Simulation summary

Sc2FeRu3 [R-3m]
functional: r2SCAN
interband contribution to ε_2 at 0.5 eV: 77
interband contribution to ε_2 at 0.75 eV: 63
interband contribution to ε_2 at 1 eV: 61
interband contribution to ε_2 at 1.25 eV: 56
interband contribution to ε_2 at 1.5 eV: 50
interband contribution to ε_2 at 2 eV: 34

Zr2CoIrSb2 [Pm]
functional: r2SCAN
Co–Sb nearest-neighbor distance: 2.61 Å
Zr–Co nearest-neighbor distance: 2.61 Å
Ir–Sb nearest-neighbor distance: 2.70 Å

Li3GeF7 [Cm]
functional: r2SCAN
Ge–F nearest-neighbor distance: 1.78 Å
Li–F nearest-neighbor distance: 1.79 Å

K2CeBiSe4 [P2/m]
functional: HSE06
computed lowest direct bandgap: 2.52 eV

Ba3Zn2Sn7 [Cmmm]
functional: r2SCAN
R(450 nm): 53 %
R(550 nm): 59 %
R(633 nm): 61 %
R(650 nm): 62 %

Cu2Au4GaSb [R-3m]
functional: r2SCAN
magnitude of e²qQ/h at the Ga site: 8.18 MHz
maximum gallium nuclear quadrupole resonance (NQR) frequency: 4.09 MHz
EFG V_zz (Sb): 18.8 ×10²¹ V/m²
antimony electric field gradient (EFG) asymmetry parameter: 0.00
magnitude of e²qQ/h at the Sb site: 247 MHz
maximum antimony nuclear quadrupole resonance (NQR) frequency: 74.2 MHz

Cs3BiCl6 [C2/c]
functional: r2SCAN+rVV10
computed lowest direct bandgap: 4.12 eV
computed energy gap including spin-orbit interaction: 3.18 eV

La7SbBr12 [R-3]
functional: r2SCAN+rVV10
lanthanum 5d density of states at the Fermi energy per eV per lanthanum atom: 0.81
lanthanum 4f density of states at the Fermi energy per eV per lanthanum atom: 0.13
antimony 5s density of states at the Fermi energy per eV per antimony atom: 0.001
antimony 5p density of states at the Fermi energy per eV per antimony atom: 0.049
bromine 4p density of states at the Fermi energy per eV per bromine atom: 0.041

CuTiSn2S5 [Cmc2_1]
functional: HSE06
computed energy gap including spin-orbit interaction: 0.00 eV

Hf4AlC3 [P6_3/mmc]
functional: r2SCAN
N(E_F): 0.16 per eV per atom

C2H7N7 [Pnma]
functional: HSE06
computed lowest direct bandgap: 6.34 eV
computed energy gap including spin-orbit interaction: 6.34 eV

SrAu4Si2 [Cmmm]
functional: r2SCAN
EFG V_zz (Sr): -2.33 ×10²¹ V/m²
strontium electric field gradient (EFG) asymmetry parameter: 0.68
magnitude of e²qQ/h at the Sr site: 17.2 MHz
maximum strontium nuclear quadrupole resonance (NQR) frequency: 2.76 MHz
EFG V_zz (Si): 1.55 ×10²¹ V/m²
silicon electric field gradient (EFG) asymmetry parameter: 0.10